{"compound": "rhombohedral ordered Mg0.5Hg0.5Te", "space_group": "R3m", "method": "r²SCAN+rVV10", "principal component of the electric field gradient at the mercury site [×10²¹ V/m²]": 0.21, "asymmetry parameter η of the Hg EFG tensor": 0.00}
{"compound": "hexagonal intermetallic Nb2AuGa3", "space_group": "P6_3/mmc", "method": "r2SCAN", "principal component of the electric field gradient at the gold site [×10²¹ V/m²]": 6.37, "asymmetry parameter η of the Au EFG tensor": 0.00}